First-principles data

Task: estimate the PBE result for γ-nickel (+1.6% uniaxial deformation along [001]).
Answer: magnetization M 0.64 Bohr magnetons per atom
When unstrained Ni (fcc, Fm-3m) is measured, the saturation moment per atom is 0.62 μB.